Computed values

compound  case  method  remark  result
sinoite (disilicon dinitride oxide)  Au_{i}, in the lowest form on its migration path  DFT (PBEsol)  not checked against measurements  lowest eigenvalue of the elastic dipole tensor in charge state +1, with the Fermi level at the VBM (positive for lattice expansion) -1.9 eV; middle of the three eigenvalues of the elastic dipole P, charge state q = +1, Fermi level pinned at the VBM, P > 0 for expansion -0.9 eV; largest principal value of the elastic dipole tensor in charge state +1 with the Fermi level at the VBM (positive for lattice expansion) 0.4 eV
Cu(111)-mediated dissociation BH2N(C(CH3)(NCH(CH3)2))(CH(CH3)2)_ad → BHN(C(CH3)(NCH(CH3)2))(CH(CH3)2)_ad + H_ad  -  harmonic transition-state theory on r²SCAN+rVV10//rev-vdW-DF2  the same calculation in rev-vdW-DF2 missed its lab check on barriers; a lower, chelated state may have been missed  log10(k1/s⁻¹), forward step, T = 200 °C 7.7; log10(k1/s⁻¹), forward step, T = 300 °C 8.7; log10(k1/s⁻¹), forward step, T = 400 °C 9.4
aluminium nitride  Hf_{Al}–V_{Al} pair, charge -1, spin 1/2, about C1 symmetry  DD-PBE0 on HSE06 geometries  -  spin population summed over all Al atoms 0.01 electrons; spin population summed over all Hf atoms 0.00 electrons; spin population summed over all N atoms 0.99 electrons
cubic yttrium sesquioxide  Ge_{Y}–Si_{Y} pair, charge 0, on the Y site with 6 O at 2.25 to 2.33 Å and the Y site with 6 O at 2.28 Å, atom: O with 1 Si at 1.65 Å and 2 Y at 2.46 to 2.54 Å, 1.6 Å from the defect  PBEsol ΔSCF on r²SCAN geometries  such values missed their lab check  change in oxygen 1s binding energy from its perfect-crystal value 0.33 eV